According to ωB97M-V//ωB97X-D3(BJ), gaseous Mo(OMe)4 (name: tetramethoxomolybdenum) (remark: a ground state's spin is unsure) has a ground-state spin multiplicity of 1.